DFT results

formula & symmetry & system & theory & remark & total spin moment per cell [Bohr magnetons] & largest atomic spin magnetic moment [Bohr magnetons] \\
\hline
lithium chromium oxide (Li$_2$CrO$_4$) & Cmcm & vanadium substituting for Cr, doped with 12.5% vanadium & r2SCAN+rVV10 & - & 1 & 0.235 \\
Zn$_3$SSe$_2$ & P6$_3$mc & neutral Zn vacancy (V$_\text{Zn}$) (next to 3 S and 1 Se), 36-atom supercell & PBE+D3(BJ) & doubtful & 0.478 & 0.087 \\
ordered InGa$_{0.5}$Al$_{0.5}$O$_3$ & R3 & Hg substituting for Al (Hg$_\text{Al}$), substituted fraction x = 1/4 & DFT (PBE) & - & 1 & 0.173 \\
indium gallium nitride (In$_5$GaN$_6$) & P3m1 & neutral In vacancy (V$_\text{In}$) (site 2 of 5), 36-atom supercell & PBE+D3 & - & 3 & 0.779 \\